Simulation summary

rhombohedral RuRh4 (space group R-3m, rhombohedral), fixed Rh4Ni cell by BEEF-vdW => DOS near EF (about ±0.2 eV) 1.136 states/eV per atom
trigonal InPtLaO6 (space group P312, trigonal) by MS2 (remark: doubtful: it includes the strain energy of another functional's geometry) => E_form -1.62 eV/atom
defect chalcopyrite Ga2MnSe4, ↑↑↓↓ by PBEsol => mean nearest-neighbor separation 2.433 Å
RbLiCuAs (space group P21/m), +3% biaxial strain in the (001) plane by r2SCAN => electron effective mass 0.34 m₀
cubic PtCo4Fe (space group F-43m, cubic) by r2SCAN => E_form -0.05 eV/atom
triclinic ZnLi2Br2I2 (space group P1, triclinic), ε_[010] = +1%, uniaxial by GLLB-SC => theoretical smallest direct gap 5.581 eV
orthorhombic Ga3NiY4 (space group Imm2, orthorhombic) by SevenNet-l3i5 (machine-learned potential) => shear modulus (VRH average) 16.64 GPa, Young's modulus E in the Hill approximation 46.15 GPa, Poisson's ratio (Hill) 0.387, isotropic aggregate VP 4.024 km s⁻¹, isotropic aggregate VS 1.729 km s⁻¹, Debye temperature (elastic) 203.8 K
orthorhombic PbCu3 (space group Pmmn, orthorhombic) by MS-PBEl (remark: doubtful: it includes the strain energy of another functional's geometry) => E_form 0.16 eV/atom
triclinic Mo2O2ICl7 (space group P1, triclinic), at 2 GPa by HSE06 => electron effective mass 1.36 m₀
Cs2ScRuO6 (space group Fm-3m) by PBEsol (remark: without LO-TO splitting) => highest Γ-point phonon frequency 703 1/cm
orthorhombic Sn2PbSe3 (space group Immm, orthorhombic), +0.75% equibiaxial strain in (001) by optPBE-vdW => elastic strain energy 0.789 meV per atom, average in-plane stress (tensile positive) 0.577 GPa
orthorhombic NbHf3CN2 (space group Imm2, orthorhombic), ε_[001] = +0.5%, uniaxial by PET-OMAD-S (machine-learned potential) => elastic strain energy 0.380 meV per atom, uniaxial stress σ (positive in tension) 1.809 GPa
triclinic C10H6Te2 (space group P-1, triclinic) by r²SCAN+D4+SOC => theoretical bandgap energy 2.22 eV
cubic NbHf3N (space group Pm-3m, cubic) by r2SCAN => DOS near EF (about ±0.2 eV) 0.511 states/eV per atom, shear modulus (VRH average) 97.85 GPa, Young's modulus E in the Hill approximation 247.3 GPa, C11 274.6 GPa, C12 124.5 GPa, C44 116.9 GPa
trigonal Ga2Co2Se5 (space group P-3m1, trigonal), at 1.5 GPa by LDA (remark: doubtful) => DOS near EF (about ±0.2 eV) 0.530 states/eV per atom
cubic Ir7Ta (space group Fm-3m, cubic) by PBEsol+SOC => DOS near EF (about ±0.2 eV) 0.809 states/eV per atom
tetragonal Rh8V (space group I4/mmm, tetragonal), at 3 GPa by GFN1-xTB (tight binding) => volume per atom 13.2 Å3/atom
Hf3NbC2Si2 (space group P-6m2) by WC (remark: doubtful: it includes the strain energy of another functional's geometry) => E_form -0.80 eV/atom
orthorhombic RuHfSi (space group Pnma, orthorhombic) by BEEF-vdW => DOS near EF (about ±0.4 eV) 0.489 states/eV per atom
triclinic GaAlIn2Se4 (space group P1, triclinic), +1.6% biaxial strain parallel to (010), zero out-of-plane strain by r2SCAN => electron effective mass 0.21 m₀
MgRuAl (space group Amm2) by r2SCAN => density ρ 5.676 g cm⁻³, mean nearest-neighbor separation 2.602 Å, cell length a 4.249 Å, b 3.213 Å, c-axis lattice parameter 13.06 Å, average nearest-neighbor distance at the 10-coordinate Al site 2.722 Å
cubic GaCo2Ge (space group Fm-3m, cubic), ε_[111] = +1.5%, uniaxial by PET-OMat-S (machine-learned potential) => volume per atom 12.3 Å3/atom
monoclinic LuCd2SbO6 (space group C2/m, monoclinic) by HSE06 => photon energy at which the absorption coefficient reaches 10 μm⁻¹ 4.547 eV, reflectance (589 nm) 11.31 %, index of refraction at 589 nm 2.014, extinction coefficient at 589 nm 0.000, index of refraction at 193 nm 2.234, extinction coefficient at 193 nm 0.480
SrNiPdSi (space group P-6m2) by PET-OMat-S (machine-learned potential) => shear modulus (VRH average) 25.57 GPa, Young's modulus E in the Hill approximation 68.16 GPa, energy difference ΔE with respect to the R3m phase -0.39 meV per atom, Poisson's ratio (Hill) 0.333, isotropic aggregate VP 4.189 km s⁻¹, isotropic aggregate VS 2.096 km s⁻¹
rhombohedral Pd2CuSn3 (space group R-3c, rhombohedral) by PBEsol (remark: without LO-TO splitting) => highest Γ-point phonon frequency 229 1/cm
Co4Al3Ge (space group Pmmm), -1% uniaxial strain along [001] by PBEsol => net spin moment 0.17 Bohr magnetons per atom
YInPb2O7 (space group Imma), on the lattice of YInRu2O7 by HSE06 => theoretical bandgap energy 2.37 eV
triclinic Pb3MgTeS2Se (space group P1, triclinic), at 1.5 GPa by HSE06 => theoretical bandgap energy 0.92 eV
monoclinic TaZrHfTiSe8 (space group Cm, monoclinic), at 2 GPa by rev-vdW-DF2 => volume per atom 22.1 Å3/atom
Mg2AgH5 (space group Cmcm) by PET-MAD-S 1.6 (machine-learned potential) => lowest Γ-point phonon frequency excluding acoustic modes (imaginary reported as negative) -341.3 1/cm
rhombohedral Ba4SbO6 (space group R-3c, rhombohedral) by LDA => DOS near EF (about ±0.4 eV) 0.222 states/eV per atom
cubic C4H6AuF6N2P (space group Pa-3, cubic), ε_[110] = -1%, uniaxial by rVV10 (remark: doubtful: the cell may not be fully relaxed) => theoretical bandgap energy 4.39 eV